formula & case & functional & remark & ²⁵Mg isotropic hyperfine coupling constant [MHz] & ²⁵Mg axial hyperfine parameter b (A∥ = a + 2b) [MHz] \\
\hline
magnesium monoxide (MgO) & nitrogen–nitrogen defect pair (N$_\text{O}$–N$_\text{O}$), charge +1, spin 1/2, about D2h symmetry, nucleus: Mg with 5 O at 2.07 to 2.12 Å and 1 N at 2.25 Å, 2.25 Å from the atom with the most spin, mean of 4 alike & PBEsol on HSE06 geometries & this charge is never the stable one; the isotropic part lacks core polarization & -8.97 & -1.12 \\